Computed values

BaIn$_6$Bi$_4$ (P-6m2) by r2SCAN+rVV10 → absorptive part of the interband relative permittivity at 3 eV 19, absorptive part of the interband relative permittivity at 5 eV 3.5